Calculated properties

Task: estimate the r2SCAN on PBEsol geometries result for the amorphous phase of CuAl₂ (quenched from the melt) (remark: a learned potential made the glass).
Answer: g(E_F) 0.32 states/(eV atom) and energy above the I4/mcm crystal 0.114 eV/atom

Task: estimate the LC-ωPBE-D3(BJ)/SMD//B3LYP-D4 with no outer waters and a literature proton hydration energy result for the aqueous-phase deprotonation [Pb(H₂O)₆]²⁺ → [Pb(OH)(H₂O)₄]⁺ + H⁺ + H₂O (remark: the same calculation in ωB97M-V/SMD missed its lab check; the method's mean absolute error on like measurements is 4.1 log units).
Answer: pKa (25 °C) 7.3

Q: What does r2SCAN + one-dimensional multiphonon theory with HSE06 coupling give for the vacancy-Sn pair (VO–SnIn) in ZnGaInO₄ (P2/m) (cation-ordered, In site with 6 O neighbours (mean 2.19 Å) and O site with 3 In + 1 Zn neighbours (mean 2.12 Å), moment 1 μB in charge state +2 and 0 μB in charge state +1) (remark: one charge is never the lowest (negative U); the pair isn't bound at some charges; from an extrapolated curve; such values missed their lab check badly, and real capture can be far faster)?
A: The direct nonradiative multiphonon hole capture cross section at T = 300 K, initial charge state +1 is 2.7e-19 cm².

Task: estimate the RPA+rSE@PBEsol//r2SCAN+rVV10 result for adsorbed HfCl₄ on α-quartz SiO₂(0001) carrying 9.7 F per square nanometre (non-dissociative adsorption, θ = 0.70 nm⁻²) (remark: not checked against measurements).
Answer: E_ad (negative values indicate attraction to the surface) -0.42 eV

Task: estimate the r2SCAN + T-matrix and Boltzmann transport result for N substituting for O (NO) in cassiterite (SnO₂) (charge state 0, 1 unpaired electron, defect density 1e20 cm⁻³, isotropic average) (remark: this method missed its lab check; leaves out scattering by the defect's spin or reorientation).
Answer: lattice contribution to thermal conductivity at 300 K including boundary scattering with L_b = 20 nm 11.8 W/(m K), lattice contribution to thermal conductivity at 300 K including boundary scattering with L_b = 100 nm 23.1 W/(m K) and lattice contribution to thermal conductivity at 300 K including boundary scattering with L_b = 1000 nm 36.6 W/(m K)

Task: estimate the HSE06 on r2SCAN+rVV10 geometries result for a vacuum-separated HfO₂ (1̄11) slab containing 2 cation layers and constructed from the monoclinic structure (space group P21/c) (bare slab, in-plane cell relaxed, areas from the unrelaxed cell) (remark: not checked against measurements; the k-mesh can miss a band edge).
Answer: average bulk-based EA of the two surfaces 2.29 eV

Q: What does RPBE at r2SCAN's lattice give for Hf on Zr's site next to interstitial H in monoclinic ZrO2 (P21/c) (charge -1, C1 symmetry)?
A: The mean H–Zr distance (defect H to 2 Zr neighbours) is 2.007 angstrom.

Q: What does RPBE ΔSCF on r2SCAN+rVV10 geometries give for a C atom (bonded to 2 F and C, and to Ru of the surface; C-F 1.35 to 1.48 Å, C-C 1.50 Å, C-surface Ru 2.10 Å) of intact adsorbed hexafluorobutadiene on adsorbate-free Ru(0001) (at a coverage of 0.99/nm²) (remark: not checked against measurements)?
A: The ΔBE(C 1s) vs. C bonded to 2 F and C in C₄F₆(g) after adding Φ of the adsorbate-free surface is -3.74 eV.